First-principles data

monoclinic Cu2HgGeTeSe3 in Cm, (20-1) facet by r2SCAN+rVV10 → surface formation energy 0.5 J m-2
tetragonal Zr4PtGa in I422, (332) facet by r²SCAN → surface formation energy 1.8 J m-2
orthorhombic CdZn2O3 in Cmc2_1, (110) facet by r2SCAN+rVV10 → surface formation energy 1.3 J m-2
orthorhombic Ti6InBi in Amm2, (122) facet by r²SCAN → surface formation energy 1.5 J m-2
SrBiO3 in P21/c, (111) surface by r2SCAN+rVV10 (remark: perhaps lowered by a distortion) → surface formation energy 0.9 J m-2
AuScO2 in R-3m, (01-12) surface by r²SCAN → surface formation energy 0.8 J m-2
trigonal La3Bi2S in P-3m1, (10-12) facet by r²SCAN → surface formation energy 0.5 J m-2
In7GaSe20 in Cm, (10-1) surface by r2SCAN+rVV10 (remark: may be polar) → surface formation energy 0.2 J m-2
Sb(N3)3 in P-1, (101) surface by r2SCAN+rVV10 → surface formation energy 0.2 J m-2
monoclinic Sr2PdAl2 in C2/c, (310) facet by r²SCAN → surface formation energy 0.8 J m-2
hexagonal ZrTi2 in P6/mmm, (11-21) facet by r²SCAN → surface formation energy 2.0 J m-2
orthorhombic Cu8As in Cmcm, (150) facet by r²SCAN → surface formation energy 1.1 J m-2
CsCl-type HfRh, (211) facet by r²SCAN → surface formation energy 1.8 J m-2
cubic calcium dioxide in Pa-3, (210) facet by r²SCAN → surface formation energy 0.9 J m-2
rhombohedral Y3Se2 in R-3m, (01-12) facet by r²SCAN → surface formation energy 0.9 J m-2
rhombohedral Zr4CuC2N in R-3m, (0001) facet by r²SCAN → surface formation energy 1.6 J m-2